Computed values

| compound | symmetry | system | theory | density of states within about 0.4 eV of the Fermi level [states/eV per atom] |
|---|---|---|---|---|
| Li5Y3 | Amm2 | - | WC | 1.060 |
| Ca2MgCu3Sn4 | No. 21 | Li-on-Ca substitution, 1 out of 6 | r²SCAN | 0.363 |